DFT results

We ran a learned potential, on slabs that it relaxed and DFT didn't on Ba4CaSiOTe2 in I4/mcm (face: (0 0 1)) and found that its area-weighted surface energy of the Wulff shape (MLIP-relaxed slabs, no DFT relaxation) is 0.46 J/m^2, its surface area share of the dominant form in the equilibrium morphology (slabs relaxed by ML potential, not DFT) is 73 %, its flatness of the Wulff construction from slabs optimized with a machine-learned interatomic potential and not with DFT is 1, its elongation of the Wulff construction from slabs optimized with a machine learning interatomic potential but not with DFT is 1.05, its sphericity Ψ of the Wulff construction from slabs optimized with a machine-learned interatomic potential and not with DFT is 0.90 and its A({001})/A_total in the Wulff construction (slabs relaxed by MLIP only, not DFT) is 0.00 %.

When Na2CaTaAs3 in Pnma is calculated with a learned potential, on slabs that it relaxed and DFT didn't, the area-weighted surface energy of the Wulff shape (MLIP-relaxed slabs, no DFT relaxation) is 0.52 J/m^2, the surface area share of the dominant form in the equilibrium morphology (slabs relaxed by ML potential, not DFT) is 47 %, the flatness of the Wulff construction from slabs optimized with a machine-learned interatomic potential and not with DFT is 1.49, the elongation of the Wulff construction from slabs optimized with a machine learning interatomic potential but not with DFT is 1.63 and the sphericity Ψ of the Wulff construction from slabs optimized with a machine-learned interatomic potential and not with DFT is 0.84.